Simulation summary

| formula | space group | method | remark | result |
|---|---|---|---|---|
| Ba1 O7 Si2 Zn2 | Cmcm, No. 63 | r2SCAN meta-GGA | - | phonon cutoff frequency 1064 cm⁻¹; highest zone-center longitudinal optical phonon frequency 1064 cm⁻¹; ⟨ωph⟩ 420 cm⁻¹; Debye temperature from the mean lattice vibrational frequency 806 K; widest phononic band gap 161 cm⁻¹; zero-point vibrational energy 78.1 meV/atom |
| MgAgAs-type ErAuSn | - | r2SCAN meta-GGA | may be too low, without LO-TO splitting | phonon cutoff frequency 160 cm⁻¹ |
| Rb2ZrF6 | P-3m1 | r2SCAN meta-GGA | - | phonon cutoff frequency 582 cm⁻¹; highest zone-center longitudinal optical phonon frequency 582 cm⁻¹; ⟨ωph⟩ 211 cm⁻¹; Debye temperature from the mean lattice vibrational frequency 406 K; widest phononic band gap 209 cm⁻¹; zero-point vibrational energy 39.3 meV/atom |
| Ga2(SeO4)3 | R-3 | r2SCAN meta-GGA | - | phonon cutoff frequency 1009 cm⁻¹; highest zone-center longitudinal optical phonon frequency 1009 cm⁻¹; ⟨ωph⟩ 416 cm⁻¹; Debye temperature from the mean lattice vibrational frequency 797 K; widest phononic band gap 317 cm⁻¹; zero-point vibrational energy 77.3 meV/atom |
| K2 Ni2 O12 S3 | P2_13, No. 198 | r²SCAN+U | - | phonon cutoff frequency 1243 cm⁻¹; highest zone-center longitudinal optical phonon frequency 1243 cm⁻¹; ⟨ωph⟩ 463 cm⁻¹; Debye temperature from the mean lattice vibrational frequency 888 K; widest phononic band gap 368 cm⁻¹; zero-point vibrational energy 86.1 meV/atom |
| Cr1 Nd1 O1 S2 | C2/m, No. 12 | r2SCAN meta-GGA | may be too low, without LO-TO splitting | phonon cutoff frequency 573 cm⁻¹ |
| La4 N2 S1 Te2 | C2/m, No. 12 | r²SCAN+rVV10 | - | phonon cutoff frequency 575 cm⁻¹; highest zone-center longitudinal optical phonon frequency 575 cm⁻¹; ⟨ωph⟩ 187 cm⁻¹; Debye temperature from the mean lattice vibrational frequency 359 K; widest phononic band gap 41 cm⁻¹; zero-point vibrational energy 34.8 meV/atom |
| skippenite (Bi2TeSe2) | - | r²SCAN+rVV10 | - | phonon cutoff frequency 171 cm⁻¹; ⟨ωph⟩ 94 cm⁻¹; Debye temperature from the mean lattice vibrational frequency 180 K; widest phononic band gap 0 cm⁻¹; zero-point vibrational energy 17.4 meV/atom; isochoric specific heat capacity (298 K) 0.174 kJ/(kg K) |
| Al2 Br8 Ra1 | P2/c, No. 13 | r²SCAN+rVV10 | - | phonon cutoff frequency 433 cm⁻¹; highest zone-center longitudinal optical phonon frequency 433 cm⁻¹ |
| P2 S6 Zn1 | C2/c, No. 15 | r2SCAN meta-GGA | - | phonon cutoff frequency 669 cm⁻¹; highest zone-center longitudinal optical phonon frequency 667 cm⁻¹; ⟨ωph⟩ 266 cm⁻¹; Debye temperature from the mean lattice vibrational frequency 511 K; widest phononic band gap 43 cm⁻¹; zero-point vibrational energy 49.5 meV/atom |
| Ba3OSe2 | C2/c | r²SCAN+rVV10 | - | phonon cutoff frequency 422 cm⁻¹; highest zone-center longitudinal optical phonon frequency 422 cm⁻¹; ⟨ωph⟩ 128 cm⁻¹; Debye temperature from the mean lattice vibrational frequency 246 K; widest phononic band gap 78 cm⁻¹; zero-point vibrational energy 23.8 meV/atom |
| Ca1 Cu2 O4 Sr1 | I4/mmm, No. 139 | r2SCAN meta-GGA | has imaginary modes; may be too low, without LO-TO splitting | phonon cutoff frequency 588 cm⁻¹ |
| Al1 B1 Cs1 H1 O9 P2 | P2_1/c, No. 14 | r2SCAN meta-GGA | - | phonon cutoff frequency 3806 cm⁻¹; highest zone-center longitudinal optical phonon frequency 3806 cm⁻¹; ⟨ωph⟩ 620 cm⁻¹; Debye temperature from the mean lattice vibrational frequency 1189 K; widest phononic band gap 2556 cm⁻¹; zero-point vibrational energy 115.3 meV/atom |
| YIrAl | Pnma | r2SCAN meta-GGA | - | phonon cutoff frequency 307 cm⁻¹; ⟨ωph⟩ 167 cm⁻¹; Debye temperature from the mean lattice vibrational frequency 320 K; widest phononic band gap 63 cm⁻¹; zero-point vibrational energy 31.0 meV/atom; isochoric specific heat capacity (298 K) 0.228 kJ/(kg K) |
| northupite (Na3Mg(CO3)2Cl) | - | r2SCAN meta-GGA | - | phonon cutoff frequency 1572 cm⁻¹; ⟨ωph⟩ 470 cm⁻¹; Debye temperature from the mean lattice vibrational frequency 902 K; widest phononic band gap 311 cm⁻¹; zero-point vibrational energy 87.4 meV/atom; isochoric specific heat capacity (298 K) 0.910 kJ/(kg K) |
| MgMnHfSe4 | Imma | r2SCAN meta-GGA | - | phonon cutoff frequency 313 cm⁻¹; highest zone-center longitudinal optical phonon frequency 312 cm⁻¹; ⟨ωph⟩ 146 cm⁻¹; Debye temperature from the mean lattice vibrational frequency 280 K; widest phononic band gap 0 cm⁻¹; zero-point vibrational energy 27.1 meV/atom |